Calculated properties

LaBN2 (space group R-3m) (-0.75% biaxial strain in the (10-10) plane) was studied in DFT-r2SCAN, where its relative change in the (10$\bar{1}$0) interplanar spacing equals 0.663 %.
ordered Ga$_{0.5}$Al$_{0.5}$N (space group R3m, rhombohedral) (under biaxial strain of -1% in the (10$\bar{1}$0) plane) was studied in DFT-r2SCAN, where its relative change in the (10$\bar{1}$0) interplanar spacing equals 0.623 %.